Simulation summary

Si–Si bond rupture in aqueous medium with OH⁻ as the etching species (silicon represented by the cluster Si(SiH3)(OH)2–SiH3), 2 additional explicit water molecules, 1 M etchant, associative mechanism by DLPNO-CCSD(T)/CBS//B3LYP-D4 plus ωB97M-V/SMD solvation (remark: this method missed its lab check) -> Gibbs free energy barrier at 25 °C (largest rise from the reactants or any preceding minimum) 52.6 kJ mol⁻¹, common logarithm of the transition-state theory (TST) rate per bond per second in 1 molar etchant at 25 °C 3.6
Al1 N2 Ti1 (space group No. 141), point defect Cr_{Ti}, alloy with ordered site occupancies by PBEsol on r2SCAN geometries (remark: not checked against measurements) -> solution energy of Cr relative to bulk Cr and bulk Ti 2.39 eV
the reaction Al(CH3CH(CH2)CH3)3* → Al(CH3CH(CH2)CH3)2* + CH3CH(CH2)CH3* on Al-terminated θ-CuAl2(001) precovered with 7.1 Cl per nm², 1.83 nm² cell by optB88-vdW//rev-vdW-DF2 (remark: the same calculation in rev-vdW-DF2 missed its lab check on clean surfaces' barriers; the surface itself rearranges; it may split as it lands; the layer rearranges into a higher form than its reference, and a lower one may exist) -> activation energy from the adsorbed reactant 1.08 eV
(101)-oriented alpha-cristobalite SiO2 with a silanol number of 4.9 OH/nm2 (all single silanols), reaction O-GaEt2* + H2 → O-GaHEt* + C2H6 (co-reactant's ligand exchange; following O-H* + GaEt3 → O-GaEt2* + C2H6; the grafted Ga is bonded to one O and one OH of the surface), 1.63 nm² surface cell by RPBE//r2SCAN+rVV10 (remark: not checked against measurements) -> ΔE_ads of the pre-reaction complex (negative when bound) 0.04 eV, ΔE from infinitely separated reactants to infinitely separated products -0.77 eV, ΔE (separated reactants → adsorbed products, before desorption) -0.57 eV, desorption energy of the gaseous byproduct -0.21 eV
bixbyite In2O3 (space group Ia-3), B on In's site, C2-symmetric In site, charge +2, B relaxed off the site by DFT-HSE06 -> d(B–O) for the nearest O atom among the neighbours of B and of its original site 1.45 angstrom, stretching constant k(B–O) for the nearest O among atoms neighboring B or its starting site 13.7 eV/Å², interatomic distance from B to its 2nd nearest O among the neighbours of B and of its original site 1.49 angstrom, longitudinal force constant between B and the 2nd nearest of the O atoms neighboring it or its starting site 11.6 eV/Å², B–O distance for the 3rd nearest O atom among the neighbors of B and of its initial site 1.51 angstrom, radial force constant for the 3rd shortest B–O contact (counting O atoms neighbouring B or its unrelaxed site) 6.4 eV/Å²
interstitial O near the interface of SiO2 on Si0.5Ge0.5(001) strained to Si, 8.6 Å into the Si0.5Ge0.5 from interface 1, bonded to 2 Si at charge 0, Fermi level at the VBM of Si0.5Ge0.5, against O2 molecules by DFT-r2SCAN (remark: one site in one model; not converged with the cell's size; not checked against measurements) -> defect formation energy E_f for q = 0 -3.05 eV
Ga2O3 glass, reaction Ga-O + NH3 → Ga-NH2 + H-O of one molecule with one Ga-O bond, at one Ga–O–Ga bridge of 103° chosen for a low-energy transition state and product, scissile bond 1.79 Å, 4 O around the attacked Ga, 2 Ga around the leaving O by r2SCAN+rVV10 (remark: barely checked against measurements; a learned potential made the glass; other bonds change too; probably about 0.2 eV too low, to judge by coupled cluster on molecules; the search is unsure in glasses with a metal; the attacked bond doesn't fully break) -> activation energy relative to the molecule's lowest-energy state next to the bond 0.85 eV
GaN(0001) with 0.75 ML OH and 0.25 ML H2O on the top-layer Ga atoms, band of the torsion of OH bonded to Ga (mixed with the Ga-O stretch of OH bonded to Ga; the highest in wavenumber of 4 such; one mode per cell), 1.0 nm² supercell by r2SCAN+rVV10 (remark: not checked against measurements; the slab has an unscreened polarization field) -> IR intensity per cell from the dynamic dipole normal to the surface 38 km/mol
Au at the Σ3 (112)[1-10] symmetric tilt grain boundary of bcc Mo, A = 0.73 nm² per solute by DFT-PBEsol (remark: only its sign in r2SCAN was checked against measurements) -> Rice-Wang change in work of separation per solute atom, solute at its most stable site on either fracture surface (negative if embrittling) -1.43 eV
SiH2I2 on fluorinated cubic bixbyite Y2O3(111) with F_br at 3.1 nm⁻², coverage 0.52 × 10¹⁴ cm⁻², molecular state by HSE06-D3//r2SCAN+rVV10 (remark: not checked against measurements; at best metastable, as a reacted form is lower in r2SCAN+rVV10) -> ΔE_ads (negative means binding) -1.91 eV
Ni at the Σ5 (210)[001] symmetric tilt grain boundary in fcc Al, interstitial occupancy, solute areal density of 1.12×10¹⁴ cm⁻² by PBEsol + Landauer transport (remark: the same calculation in r2SCAN missed its lab check on pure metals' clean boundaries; may not be converged) -> ΔRA relative to the clean boundary 0.027 fΩ m², area-specific resistance 0.413 fΩ m², mean probability of electron backscattering at the interface 38.1 %, area-normalized Landauer conductance 0.9237 ×10¹⁵ S/m²
gaseous AlMe(NMe2)2, name: bis(dimethylamido)(methyl)aluminium by G0W0@ωB97X-D3(BJ)//ωB97X-D3(BJ) (remark: not checked against measurements) -> binding energy of occupied level 14, counted from the highest, with levels of like energy grouped 22.7 eV, binding energy of occupied level 15, counted from the highest, with levels of like energy grouped 27.2 eV
O3 adsorbed on GaAs(100)-(2×2), ending in As-S pairs, coverage 0.78 per nm², intact by r2SCAN+rVV10 (remark: at best metastable, as a reacted form is lower in r2SCAN+rVV10) -> closest bonding distance of adsorbate O to surface As 1.82 angstrom, largest change in d(O–O) from the free to the adsorbed molecule 0.225 angstrom
NiAl (nickel monoaluminide) (space group No. 221), sheared along [100] on (001), cell otherwise free to relax by DFT-r2SCAN -> small-strain shear modulus 133 GPa
unmodified AlN (10-10) surface, ordered monolayer of the phosphonic acid C11H25O4P (R-PO(OH)2 → RPO3H* + H*, R = 11-hydroxyundecyl, H* on a surface anion), areal density 3.24 nm⁻², 1-molecule supercell by rev-vdW-DF2 (remark: protons moved, so the layer isn't quite the equation's product) -> N_gauche in the tails 0 per cell, average number of bonds to the surface 2 per molecule, mean molecule–substrate oxygen–aluminum bond distance 1.75 angstrom
o-phase Hf0.5Zr0.5O2(100) on an amorphous SiO2 layer, added Cl atom (bonded to 1 Zr at 2.45 Å and 2 Hf at 2.52 to 2.84 Å; 0.6 Å into the orthorhombic Hf0.5Zr0.5O2 from the interface) at an O vacancy with added Cl (charge -1; 0.6 Å into the orthorhombic Hf0.5Zr0.5O2 from the interface) in a stack by r2SCAN ΔSCF on HSE06 geometries (remark: atoms' shifts narrowly missed their lab check; one small model of the interface; the alloy is an ordered stand-in) -> core-level Cl 2p3/2 binding energy (from the valence band maximum of orthorhombic Hf0.5Zr0.5O2, calibrated to one measured line) 196.63 eV
atom of tungsten replacing aluminum at the coincidence interface joining the (111) face of Al3Sc to the (0001) face of titanium, area per solute 0.87 nm², surface cell ratio 1:4, relative rotation 0°, residual Ti strain -1.6% / -1.6% by DFT-PBEsol (remark: the same calculation in r2SCAN missed its lab check; an idealized interface, with no sites tried inside the Ti; the conductor would break within itself first) -> Rice-Wang change in work of separation per solute atom, solute on the Ti fracture surface (negative if embrittling) 2.46 eV
second transition state of the HCl wet etch step cutting the Ti-N bond of TiF3-NH2, a cluster standing in for the oxidised surface of titanium nitride, 3 further explicit waters, etchant at 1 mol/L, its parts already together, a path on which the metal first binds the new group; at this point: Ti-N breaks by B3LYP-D4/C-PCM -> Ti–N distance to the leaving group 3.031 angstrom, imag. freq. (abs. value) 127 cm-1
one Ti adatom at the triangular-microfaceted B step of the Co(0001) surface by r2SCAN+rVV10 -> energy at the lower step edge relative to the terrace -0.503 eV
reaction Ir(MeCp)(chd)* + O* → Ir(cyclo[C(CH2)CHCHCHCH])(chd)* + OH* on Ir(100), chd: 1,3-cyclohexadiene by harmonic transition-state theory on optB88-vdW//rev-vdW-DF2 (remark: the same calculation in rev-vdW-DF2 missed its lab check on barriers; an adsorbate's ring lies on the surface, and has nearly left its metal) -> 200 °C forward rate constant per site at unit coverages, log10(k/s⁻¹) 3.4, 300 °C forward rate constant per site at unit coverages, log10(k/s⁻¹) 5.0, 400 °C forward rate constant per site at unit coverages, log10(k/s⁻¹) 6.1, log₁₀(k_−1/s⁻¹), reverse step, per site with θ = 1 for each reacting adsorbate, T = 300 °C -7.0
PtAl2 (platinum dialuminide) (space group No. 225), one Br atom captured by the Pt monovacancy by DFT-r2SCAN (remark: not checked against measurements; the lowest interstitial has a host atom off its site, which may take a high barrier to reach; in the undisturbed crystal it would dissolve less, bind to vacancies much more strongly and perhaps move faster) -> log₁₀ c_v for 50% Br trapping at 100 °C (c_v in vacancies per host atom) -32.7, log₁₀ c_v for 50% Br trapping at 400 °C (c_v in vacancies per host atom) -18.1, log₁₀ c_v for 50% Br trapping at 800 °C (c_v in vacancies per host atom) -11.3
Si32P4O74 model of phosphosilicate glass with one phosphorus atom per eight silicon atoms, reaction Si-O + H2S → Si-SH + H-O of one molecule with one Si-O bond, at a typical Si–O–Si linkage of 141°, breaking bond 1.62 Å, target Si bonded to 4 O, leaving O to 2 Si by r2SCAN on r2SCAN+rVV10 geometries (remark: the same calculation in r2SCAN+rVV10 missed its lab check on reaction energies; the glass is a bond-switching model; other bonds change too) -> ΔE_r with respect to the isolated gas molecule and the empty glass host (exothermic if < 0) 1.92 eV
4H-silicon carbide, P_{Si}-Mg_{Si}, 4H polytype, charge -1, C1 symmetry, local vibrational mode: the 2nd highest of 2, mostly of atoms other than the defect's P, in a phonon gap by RPBE at r2SCAN's lattice (remark: its lab check passed, but had no case like this) -> vibrational frequency in the harmonic approximation 669 cm-1
rutile tin dioxide, point defect Zn_{Sn}, total spin moment of 3 μB in the +1 charge state and 2 μB in the 0 charge state by DFT-r2SCAN (remark: the same atoms are lower as another defect; one charge would lose its carrier to a band; such barriers missed their lab check, and real ones can be far lower) -> activation barrier for capture of an electron at charge +1, Marcus model 1.97 eV, classical hole capture barrier at charge 0 from the configuration coordinate diagram 0.21 eV, E_b (Marcus), hole capture, q = 0 0.21 eV
bare Si(100), with buckled dimers (p(2×2)), N atom (in C4H10N; bonded to 2 C, and to Si of the surface) of reacted Ta(NtBu)(NEt2)3 (split into C12H29N3Ta (on Si) and C4H10N (on Si)), coverage 0.42 per nm² by r2SCAN ΔSCF on r2SCAN+rVV10 geometries (remark: its lab check passed, but had no case like this; other products may be lower) -> E_B(N 1s) (adsorbate-free surface E_vac = 0, calibrated to one experimental line) 402.72 eV
Al3 Ru2 (space group No. 139), migration of the B interstitial, fastest diffusion direction, in the (001) plane, p(B2H6) = p(H2) = 1 bar, assuming a dilute solution and no compound formation by r2SCAN + harmonic transition-state theory (remark: not checked against measurements) -> log₁₀[Φ/(atoms m⁻¹ s⁻¹)] at 100 °C -10.0, log₁₀[Φ/(atoms m⁻¹ s⁻¹)] at 400 °C 6.7
cubic diamond (carbon), point defect Ag_{C}, charge +1, spin 1, about C3v symmetry, nucleus: Ag with 12 C at 1.89 to 2.59 Å, part of the defect, 1.89 Å from the atom with the most spin by DD-PBE0 on HSE06 geometries (remark: transition-metal guests' couplings missed their lab check; the orbital term is left out, and may be large) -> b(¹⁰⁷Ag) (A∥ = a + 2b) 21.8 MHz
α-quartz GeO2 (space group P3121), F on O's site next to a vacancy of O, charge +1, atom: F with 1 Ge at 1.74 Å, part of the defect by HSE06 ΔSCF on r2SCAN geometries (remark: such values missed their lab check, which had only other elements) -> F 1s core-level binding energy shift relative to substitutional F on the O site in charge state +1 -1.96 eV
3R-molybdenum disulfide (space group No. 160), point defect Rh_{Mo} by G0W0 from r2SCAN + r2SCAN+rVV10 relaxation energies (remark: less sure for a partly filled d or f shell; not converged with the cell's size; not checked against measurements) -> (1+/0) defect level above the top of the valence band 0.25 eV
cubic boron arsenide (space group No. 216), Vac_{B}-As_{B}, lowest-energy structure taken separately for each charge by DFT-r2SCAN (remark: not checked against measurements) -> relaxation volume in charge state -1 with the Fermi level at the valence band maximum 12.9 Å^3, defect relaxation volume in charge state -1 at E_F = E_CBM 14.1 Å^3, biaxial strain coefficient of the defect formation energy ((001) plane, tensile positive), lowest value over all orientations, charge state -1, Fermi energy at the valence-band edge -182 meV/%, upper bound over defect orientations of the formation energy change per unit tensile biaxial strain in the (001) plane, charge -1, Fermi level at VBM -160 meV/%, minimum ∂E_form/∂ε over orientations, uniaxial tension along [110] with lateral relaxation, charge state -1, Fermi level at E_v -117 meV/%, maximum strain derivative of the defect formation energy over orientations, uniaxial tension along [110], charge state -1, Fermi level at the VBM -62 meV/%
In-Ga-Zn oxide (amorphous, 10:1:1 metal atomic ratio), O atom (bonded to 2 In and 1 Ga; 2.80 Å from the defect) at an O vacancy holding one H (charge +1; as H on metal; the missing O was bonded to 2 In and 1 Ga; nearest metals Ga at 2.0 Å, In at 2.3 Å, In at 2.7 Å, Zn at 3.7 Å and Ga at 3.8 Å) by HSE06 on r2SCAN geometries (remark: such values missed their lab check; a learned potential made the glass) -> ¹⁷O C_Q -4.90 MHz
ordered Ga0.25Al0.75P (space group No. 215), point defect N_{i}, alloy with ordered site occupancies by DFT-HSE06 (remark: a lower state may be missing; this method missed its lab check on levels) -> free-to-bound emission linewidth at room temperature (hole capture in charge state -1) 0.47 eV